When AlMe2Cl adsorbed on amorphous Si3N4 with 4.3 NH2 and 4.3 NH per nm² (adsorbed without dissociation, 0.86/nm²) is calculated with RPBE-D3//r2SCAN+rVV10 (remark: not checked against measurements; one small patch, and a learned potential made the glass; the surface is metastable, as it has a lower form), the adsorption energy (against half a free [AlMe2Cl]2 molecule) is -1.23 eV.
We ran PBEsol on rescaled r2SCAN geometries (VASP) on Si-site Hf at the (111) ESF in Si (silicon) [Fd$\bar{3}$m] (in the q = 0 charge state) (remark: not checked against measurements; a lower structure may be missing) and found that its segregation energy (on the site nearest the fault plane, negative if bound) is -0.723 eV.
When the third transition state in the aqueous cleavage of the Si-Ge bond of SiH2(OH)-Ge(GeH3)3 (a cluster model of SiGe) by HF2⁻ (3 further explicit waters, etchant at 1 mol/L, associative path; at this point: H transfer) is calculated with B3LYP-D4/C-PCM, the Si-Ge distance (bond to the leaving group) is 4.207 Å and the magnitude of the imaginary frequency is 996 cm-1.
When SiCl$_2$CH$_3$ adsorbed on the Ir (111) facet is calculated with RPBE//rev-vdW-DF2 (remark: the same calculation in rev-vdW-DF2 missed its lab check), the formation energy (against CH4(g), SiH4(g), HCl(g) and H2(g)) is -1.94 eV.
When the reaction AsH3(g) → AsH2* + H* (dissociative adsorption) at two bonded surface atoms (bare Ge and bare Ge) on otherwise H-covered Si(110) (1.25 nm² cell) is calculated with transition-state theory on HSE06-D3(BJ)//r2SCAN+rVV10 with a CCSD(T) cluster correction (remark: r2SCAN+rVV10 missed its lab check on barriers), the log10 of the rate of crossing the barrier in s⁻¹ (from the gas at 1 Torr, per free site, 400 °C) is 1.7, the log10 of the rate of crossing the barrier in s⁻¹ (from the gas at 1 Torr, per free site, 600 °C) is 1.9, the log10 of the rate of crossing the barrier in s⁻¹ (from the gas at 1 Torr, per free site, 800 °C) is 2.1, the log10 of the rate of crossing the barrier in s⁻¹ (from the gas at 1 Torr, per free site, 1000 °C) is 2.3, the log10 of the rate constant of crossing the barrier in s⁻¹ (from the adsorbed state, 400 °C) is 7.3 and the log10 of the rate constant of crossing the barrier in s⁻¹ (from the adsorbed state, 600 °C) is 8.5.
When the band of the C-C stretch of CH3 bonded to C (mixed with the rock of CH3 bonded to C; 2 modes per cell) at the reacting site after the step O-H* + Mo(NtBu)2(NMe2)2 → O-Mo(NtBu)2(NMe2)* + HNMe2 on alpha-cristobalite SiO$_2$ (101) surface carrying 4.9 × 10¹⁴ single silanols/cm² (A$_{cell}$ = 1.6 nm²) is calculated with PBEsol (remark: the product may have lower forms), the mean length of the stretching bonds is 1.530 Å.
When the reaction Zr* + 4 F* + 4 Hhfac(g) → Zr vacancy + Zr(hfac)4(g) + 4 HF(g) at a top Zr atom (originally bonded to 6 F) on β-ZrF4(-111) (1.80 nm² cell) is calculated with r2SCAN+rVV10 (remark: this method missed its lab check on which materials etch), the overall reaction energy per atom removed is 2.14 eV.
When a C atom (in C9H24HfN3; bonded to 3 H and N; one of 3 alike) of the adsorbed product of the step Hf(NEtMe)4 → Hf(NEtMe)3* + NEtMe* on ZnO(10$\bar{1}$0) (wurtzite, clean surface) (adsorbed at a surface density of 0.75 × 10¹⁴ per cm²) is calculated with HSE06 ΔSCF on r2SCAN+rVV10 geometries (remark: its lab check passed, but had no case like this; the product may have lower forms), the core-level C 1s binding energy (from the vacuum level of the adsorbate-free surface, calibrated to one measured line) is 290.82 eV.
We ran optB88-vdW//rev-vdW-DF2 on the reaction Al(CH3)Cl2* → Al(CH3)Cl* + Cl* on Al/Ni-terminated NiAl(110) (remark: this method puts whole depositions too far uphill) and found that its reaction energy (each species adsorbed separately) is 0.36 eV.
When an O atom (bonded to 2 In and 2 Zn; 2.98 Å from the defect) at interstitial H (charge -1; as H on metal; nearest metals Zn at 1.7 Å, Zn at 2.1 Å, Ga at 2.5 Å, In at 3.2 Å and Zn at 3.4 Å) in amorphous In-Ga-Zn oxide (In:Ga:Zn = 1:3:2) is calculated with LAK on r2SCAN geometries (remark: such values missed their lab check; a learned potential made the glass; usually not the lowest form at this charge), the quadrupole coupling C_Q of ¹⁷O is -2.29 MHz.
We ran r2SCAN on an O atom (bonded to 3 In and 1 Zn; 3.23 Å from the defect) at an O vacancy holding one H (charge +1; as H on metal; the missing O was bonded to 1 In and 2 Ga; nearest metals In at 1.9 Å, Ga at 2.4 Å, Ga at 2.7 Å, Zn at 3.2 Å and Zn at 3.3 Å) in amorphous multicomponent oxide with In, Ga and Zn cations in a mole ratio of 2:1:1 (remark: such values missed their lab check; a learned potential made the glass) and found that its quadrupole coupling C_Q of ¹⁷O is 1.42 MHz and its field-gradient asymmetry η is 0.80.
When a Zn atom (bonded to 4 O; 3.89 Å from the defect) at interstitial H (charge -1; as H on metal; nearest metals In at 1.8 Å, Ga at 2.2 Å, Zn at 2.3 Å, In at 3.1 Å and In at 3.3 Å) in amorphous In-Ga-Zn oxide (In:Ga:Zn = 3:1:2) is calculated with r2SCAN (remark: such values missed their lab check; a learned potential made the glass; usually not the lowest form at this charge), the quadrupole coupling C_Q of ⁶⁷Zn is 25.3 MHz and the field-gradient asymmetry η is 0.30.
When the reaction O(surface) + F2(g) → 2 F(surface) + 1/2 O2(g) on fluorine-modified In$_2$O$_3$(111) (bixbyite, bare starting surface, 3.4 substitutions/nm², each replacing one O with 2 F) (A = 1.78 nm² per surface cell) is calculated with HSE06//r2SCAN+rVV10 (remark: not checked against measurements; a rebuilt layer, which a real surface needn't reach), the mean reaction energy (from zero up to this coverage) is -4.79 eV.
We ran PBE0-D3(BJ)//ωB97X-D3(BJ) on gaseous Ge(dmamp)2 (name: bis(1-dimethylamino-2-methyl-2-propoxo)germanium) (remark: not checked against measurements; the ion is at best metastable) and found that its adiabatic electron affinity (the anion is rearranged) is -0.51 eV and its anion vertical detachment energy (the anion is rearranged) is 0.76 eV.
We ran PBEsol ΔSCF on HSE06 geometries on a Hf atom (bonded to 4 O at 1.95 to 2.01 Å and 1 F at 2.30 Å; bonded to the added F; 1.4 Å into the amorphous HfO2 from the interface) at an O vacancy with added F (charge +1; 0.8 Å into the amorphous InGaZnO4 from the interface) in a stack of amorphous HfO$_2$ on an amorphous InGaZnO$_4$ substrate (remark: atoms' shifts narrowly missed their lab check; one small model of the interface; includes a wider rearrangement of the stack; atoms move off their sites; the frozen core made Hf's shifts 21% too large in test molecules) and found that its core-level Hf 4f binding-energy shift (relative to the mean line inside the amorphous HfO2 without the defect) is 0.35 eV, its initial-state part of the Hf 4f shift (relative to the mean line inside the amorphous HfO2 without the defect) is 0.20 eV and its final-state (screening) part of the Hf 4f shift (relative to the mean line inside the amorphous HfO2 without the defect) is 0.15 eV.
We ran LAK on r2SCAN geometries on an O atom (neighbours Ga at 1.84 Å (which has 4 O), Ga at 1.85 Å (4 O), In at 2.16 Å (4 O); 2.43 Å from the defect) at an O vacancy (charge +1; the missing O was bonded to 2 In and 1 Ga; nearest metals In at 2.3 Å, In at 2.4 Å, Ga at 2.9 Å, In at 3.0 Å and Zn at 3.4 Å) in amorphous multicomponent oxide with In, Ga and Zn cations in a mole ratio of 2:3:1 (remark: a learned potential made the glass; it may ionize in a larger cell; this form is never the stable one in HSE06) and found that its net s spin on the atom (in its PAW sphere) is 0.013 electrons and its net p spin on the atom (in its PAW sphere) is 0.040 electrons.